DFT results

formula & symmetry & functional & result \\
\hline
silver iron bromide (AgFeBr$_{4}$) & #112 & r2SCAN+U+rVV10 & principal EFG component V$_{zz}$ at the Ag site -0.72 ×10²¹ V/m²; quadrupole asymmetry parameter for silver 0.00; principal EFG component V$_{zz}$ at the Fe site -2.42 ×10²¹ V/m²; quadrupole asymmetry parameter for iron 0.06; principal EFG component V$_{zz}$ at the Br site 18.9 ×10²¹ V/m²; quadrupole asymmetry parameter for bromine 0.94 \\
ordered Cd$_{0.25}$Zn$_{0.75}$O & #31 & GW (G₀W₀@r2SCAN) & Z(VBM) 0.73; QP weight at the CBM 0.80 \\